Simulation summary

1. interstitial N near the interface of SiO2 on Si3N4, 5.9 Å into the amorphous Si3N4 from interface 1, bonded to 3 Si at charge +1, bonded to 3 Si at charge -1: TASK (remark: one site in one model; shallow levels aren't counted; the defect moves or rebonds away from this site) equilibrium charge state for EF = E_VBM of a-Si3N4 1 e, most stable charge state when EF lies at the CBM of a-Si3N4 -1 e
2. an N vacancy near the interface of amorphous Al2O3 on amorphous Si3N4, 5.2 Å into the amorphous Si3N4 from interface 2, at a site bonded to 3 Si: TASK (remark: one site in one model; shallow levels aren't counted; the defect moves or rebonds away from this site; its rebonding leaves an atom further out short of a bond) equilibrium charge state for EF = E_VBM of a-Si3N4 3 e, most stable charge state when EF lies at the CBM of a-Si3N4 -3 e